Calculated properties

Crystal; Space group; System; Functional; γ_surf [J m-2]
(110)-oriented TiCo2Al surface; P4/mmm, tetragonal; 6.2 Å slab; GGA-PBE; 1.89